Q: What does r2SCAN+rVV10 give for a neutral Se vacancy (site 5 of 6) in a sheet of TiSnSSe3 (36-atom cell)?
A: The electronic DOS in a window of about ±0.4 eV centered on the Fermi energy is 0.195 states/eV per atom.

Q: What does r2SCAN give for Mg3CrPt12 (space group P4/mmm)?
A: The electronic DOS in a window of about ±0.4 eV centered on the Fermi energy is 0.814 states/eV per atom, the spin polarization P close to the Fermi level is 12.16 % and the maximum local spin moment is 3.116 μ_B.

Q: What does LDA give for Sb replacing Si (site 1 of 2) in CaLaAgSi$_{3}$ (space group #69) (substituted fraction x = 1/12)?
A: The electronic DOS in a window of about ±0.4 eV centered on the Fermi energy is 0.343 states/eV per atom.

Task: estimate the PBEsol result for a neutral missing Ag atom in AuAgIn (space group #107) (27-atom supercell).
Answer: electronic DOS in a window of about ±0.4 eV centered on the Fermi energy 0.326 states/eV per atom

Q: What does LDA give for a neutral Ga vacancy (next to 10 Ga and 2 Mg) in MgGa5 (space group R32) (24-atom cell)?
A: The electronic DOS in a window of about ±0.4 eV centered on the Fermi energy is 0.380 states/eV per atom.

Task: estimate the BEEF-vdW result for Cu substituting for Co (next to 8 Co and 4 Nb) in TaNbCo5Ni (space group P4/mmm) (1 in 20).
Answer: electronic DOS in a window of about ±0.4 eV centered on the Fermi energy 0.767 states/eV per atom, spin polarization P close to the Fermi level -37.05 %, total magnetic moment per cell 7.876 μ_B and maximum local spin moment 0.545 μ_B

Q: What does HSE06 give for a neutral missing Se atom (site 1 of 4) in W$_{3}$SnS$_{4}$Se$_{4}$ (space group #6) (24-atom supercell)?
A: The electronic DOS in a window of about ±0.4 eV centered on the Fermi energy is 0.118 states/eV per atom.

Q: What does rev-vdW-DF2 give for Ag$_{7}$Sn (space group #225) (remark: doubtful)?
A: The electronic DOS in a window of about ±0.4 eV centered on the Fermi energy is 0.295 states/eV per atom.